{"formula": "Ba2NiPt", "sg": "R3m", "xc": "r2SCAN+rVV10", "calculated band-gap energy [eV]": 0.00}
{"formula": "Ga0.867Ru0.133As", "sg": "F-43m", "case": "random alloy", "xc": "hybrid DFT (HSE06)", "calculated band-gap energy [eV]": 0.49}
{"formula": "Ni2.167Zn0.833V2O8", "sg": "Cmce", "case": "random alloy", "xc": "hybrid DFT (HSE06)", "calculated band-gap energy [eV]": 4.04}
{"formula": "Ga0.933As0.067P", "sg": "F-43m", "case": "random alloy", "xc": "hybrid DFT (HSE06)", "calculated band-gap energy [eV]": 0.86}
{"formula": "Sr0.9Ca0.1WO4", "sg": "I4_1/a", "case": "random alloy", "xc": "hybrid DFT (HSE06)", "calculated band-gap energy [eV]": 6.03}
{"formula": "Zn0.875Mg0.125GeAs2", "sg": "I-42d", "case": "random alloy", "xc": "hybrid DFT (HSE06)", "calculated band-gap energy [eV]": 1.05}
{"formula": "TiO1.938Se0.062", "sg": "Pbca", "case": "random alloy", "xc": "hybrid DFT (HSE06)", "calculated band-gap energy [eV]": 2.12}
{"formula": "LaV0.375Sc0.625O3", "sg": "Pnma", "case": "random alloy", "xc": "hybrid DFT (HSE06)", "calculated band-gap energy [eV]": 2.88}
{"formula": "Cu2Cd0.75Zn0.25GeSe4", "sg": "I-42m", "case": "random alloy", "xc": "hybrid DFT (HSE06)", "calculated band-gap energy [eV]": 0.85}
{"formula": "(La0.625Gd0.375)2O3", "sg": "Ia-3", "case": "random alloy", "xc": "hybrid DFT (HSE06)", "calculated band-gap energy [eV]": 5.01}
{"formula": "Sc0.35In0.65NbO4", "sg": "P2/c", "case": "random alloy", "xc": "hybrid DFT (HSE06)", "calculated band-gap energy [eV]": 4.90}
{"formula": "Ta2.25Ru0.75N5", "sg": "Cmcm", "case": "random alloy", "xc": "hybrid DFT (HSE06)", "calculated band-gap energy [eV]": 0.99}
{"formula": "GaAlAs (Ga fraction 0.891)", "sg": "F-43m", "case": "random alloy", "xc": "hybrid DFT (HSE06)", "calculated band-gap energy [eV]": 1.50}
{"formula": "InAsSb (Sb fraction 0.244)", "sg": "F-43m", "case": "random alloy", "xc": "hybrid DFT (HSE06)", "calculated band-gap energy [eV]": 0.30}
{"formula": "CaVRhO4", "sg": "P2_1/c", "case": "random alloy", "xc": "hybrid DFT (HSE06)", "calculated band-gap energy [eV]": 2.67}
{"formula": "(Y0.896Lu0.104)2O3", "sg": "Ia-3", "case": "random alloy", "xc": "hybrid DFT (HSE06)", "calculated band-gap energy [eV]": 5.61}